At the r²SCAN+rVV10 level, Zn$_3$GaS$_4$Cl (001) (I-4) shows an ionization potential (semilocal DFT) of 8.23 eV and an E$_{vac}$ − E$_{CBM}$ (semilocal DFT) of 5.78 eV.
According to DFT (r2SCAN), Sc$_2$HfO$_5$ (10-1) (C2/c) (against: GaAs) (remark: about 0.6 eV less on a face of like energy) has an ionization potential (semilocal DFT) of 7.24 eV and an E$_{vac}$ − E$_{CBM}$ (semilocal DFT) of 2.59 eV.